Calculated properties

Task: estimate the HSE06 on r²SCAN geometries result for an O atom (bonded to 3 In; 3.98 Å from the defect) at an O vacancy holding two H (charge +2; as one H on metal and a hydroxyl; the missing O was bonded to 2 In and 1 Ga; nearest metals Ga at 1.8 Å, In at 2.3 Å, In at 2.4 Å, Ga at 3.2 Å and In at 3.4 Å) in low-density non-crystalline InGaZnO$_{4}$ (mass density 5.24 g/cm³) (remark: such values missed their lab check; a learned potential made the glass).
Answer: electric quadrupole coupling constant C_Q of the O-17 nucleus 5.97 MHz